DFT results

compound	case	theory	remark	result
interstitial H near the interface of ZrO₂/SiO₂ on Si(001)	1.0 Å into the Si from interface 1, the upper (001) face of Si against SiO2, bonded to 2 Si at charge +1, bonded to 1 Zr at charge -1	HISS	one site in one model; its depth differs with its charge; the same calculation in HSE06 missed its lab check	(+1/-1) charge transition level above the Si VBM 0.28 eV
scission of surface-bound CH₂CH into surface-bound CH₂ and CH on Ru(0001)	-	rev-vdW-DF2	this method missed its lab check	intrinsic activation energy of the surface step, from the adsorbed reactant 0.96 eV
zinc blende AlN co-doped with 25% Zn and 25% Ti on the cation sites	no applied stress, one SQS realization with cell contents Al₂₄Zn₁₂Ti₁₂N₄₈	r2SCAN+rVV10	not checked against measurements	unit-cell edge length a 4.471 angstrom
reactant-side complex (gas-phase ligand exchange, AlF₃ + Al(CH₃)₂Cl → AlClF₂ + Al(CH₃)₂F)	S = 0	PBE0-D3(BJ)//ωB97X-D3(BJ)	not checked against measurements	H(298 K) − ΣH(free reactants, 298 K) -149.9 kJ/mol